First-principles data

At the PBEsol+DMFT level, FeCuN (space group No. 129) (under 8 GPa) shows a largest lasting moment of a d shell in the paramagnet of 3.259 μB and a largest instantaneous moment of a d shell of 3.467 μB.

At the PBEsol+DMFT level, Sc2Ti3N4 (space group No. 164) (at the lattice parameters of Sc2Hf3N4) shows a largest lasting moment of a d shell in the paramagnet of 0.185 μB, a largest instantaneous moment of a d shell of 1.496 μB and a mass enhancement of the quasiparticles of 1.212.

At the PBEsol+DMFT level, NiPdZn2As2 (space group P-4m2) (+1.5% uniaxial strain along [100]) shows a largest lasting moment of a d shell in the paramagnet of 0.037 μB, a largest instantaneous moment of a d shell of 0.953 μB and a mass enhancement of the quasiparticles of 1.103.

According to PBEsol+DMFT, CoNiAgIr (space group No. 25) has a largest lasting moment of a d shell in the paramagnet of 1.223 μB, a largest instantaneous moment of a d shell of 1.777 μB and a mass enhancement of the quasiparticles of 2.651.

At the PBEsol+DMFT level, GeNbSi2C3Sn (space group No. 8) (at the lattice parameters of GePbSi2C3Sn) shows a largest lasting moment of a d shell in the paramagnet of 0.402 μB, a largest instantaneous moment of a d shell of 1.691 μB and a mass enhancement of the quasiparticles of 1.280.

At the PBEsol+DMFT level, TiTa3V2N6 (space group R32) shows a largest lasting moment of a d shell in the paramagnet of 0.255 μB, a largest instantaneous moment of a d shell of 1.731 μB and a mass enhancement of the quasiparticles of 1.219.

At the PBEsol+DMFT level, WPd2Ag (space group No. 123) (ε_biax = +0.75% in the (001) plane) shows a largest lasting moment of a d shell in the paramagnet of 0.015 μB, a largest instantaneous moment of a d shell of 0.760 μB and a mass enhancement of the quasiparticles of 1.017.

According to PBEsol+DMFT, NaPdO6Br (space group No. 149) has a largest lasting moment of a d shell in the paramagnet of 0.029 μB and a largest instantaneous moment of a d shell of 1.121 μB.

At the PBEsol+DMFT level, Ca2Fe4B4ON (space group No. 65) shows a largest lasting moment of a d shell in the paramagnet of 0.907 μB, a largest instantaneous moment of a d shell of 1.924 μB and a mass enhancement of the quasiparticles of 2.369.

At the PBEsol+DMFT level, TiTa2C2 (space group No. 71) (at the lattice parameters of HfTa2C2) shows a largest lasting moment of a d shell in the paramagnet of 0.053 μB, a largest instantaneous moment of a d shell of 1.564 μB and a mass enhancement of the quasiparticles of 1.057.

According to PBEsol+DMFT, SrCaRh3Mg (space group R3m) has a largest lasting moment of a d shell in the paramagnet of 0.101 μB, a largest instantaneous moment of a d shell of 1.058 μB and a mass enhancement of the quasiparticles of 1.200.

At the PBEsol+DMFT level, SrMn2NAs (space group Cmcm) (on the lattice of CaMn2NAs) shows a largest lasting moment of a d shell in the paramagnet of 2.210 μB and a largest instantaneous moment of a d shell of 2.857 μB.

At the PBEsol+DMFT level, VAgGa (space group No. 129) shows a largest lasting moment of a d shell in the paramagnet of 0.237 μB, a largest instantaneous moment of a d shell of 1.888 μB and a mass enhancement of the quasiparticles of 1.253.

According to PBEsol+DMFT, TiRu2RhAl2 (space group Cmmm) has a largest lasting moment of a d shell in the paramagnet of 0.066 μB, a largest instantaneous moment of a d shell of 1.524 μB and a mass enhancement of the quasiparticles of 1.110.

At the PBEsol+DMFT level, MgHf2Rh (space group No. 99) (under 6 GPa) shows a largest lasting moment of a d shell in the paramagnet of 0.041 μB, a largest instantaneous moment of a d shell of 1.119 μB and a mass enhancement of the quasiparticles of 1.015.

According to PBEsol+DMFT, ZrZnNi4 (space group No. 216) (under 2.5 GPa) has a largest lasting moment of a d shell in the paramagnet of 0.068 μB, a largest instantaneous moment of a d shell of 1.001 μB and a mass enhancement of the quasiparticles of 1.376.

According to PBEsol+DMFT, Hf2Mo2C3 (space group No. 139) has a largest lasting moment of a d shell in the paramagnet of 0.116 μB, a largest instantaneous moment of a d shell of 1.758 μB and a mass enhancement of the quasiparticles of 1.104.

At the PBEsol+DMFT level, Mg2NiGa3 (space group No. 25) shows a largest lasting moment of a d shell in the paramagnet of 0.052 μB, a largest instantaneous moment of a d shell of 0.922 μB and a mass enhancement of the quasiparticles of 1.107.

At the PBEsol+DMFT level, Cs2MoOBr5 (space group No. 107) shows a largest lasting moment of a d shell in the paramagnet of 0.938 μB and a largest instantaneous moment of a d shell of 1.762 μB.

According to PBEsol+DMFT, TiIrCu4 (space group No. 216) has a largest lasting moment of a d shell in the paramagnet of 0.189 μB, a largest instantaneous moment of a d shell of 1.637 μB and a mass enhancement of the quasiparticles of 1.081.

According to PBEsol+DMFT, CdAg2TiS4 (space group No. 82) has a largest lasting moment of a d shell in the paramagnet of 0.000 μB and a largest instantaneous moment of a d shell of 1.477 μB.

According to PBEsol+DMFT, LaCo2B2 (space group No. 139) has a largest lasting moment of a d shell in the paramagnet of 0.045 μB, a largest instantaneous moment of a d shell of 1.416 μB and a mass enhancement of the quasiparticles of 1.149.

According to PBEsol+DMFT, IrRhCdGa (space group No. 216) has a largest lasting moment of a d shell in the paramagnet of 0.047 μB, a largest instantaneous moment of a d shell of 1.135 μB and a mass enhancement of the quasiparticles of 1.067.

According to PBEsol+DMFT, L12 MnPt3 (space group No. 221) (ε_biax = +2% in the (111) plane) has a largest lasting moment of a d shell in the paramagnet of 4.002 μB and a largest instantaneous moment of a d shell of 4.103 μB.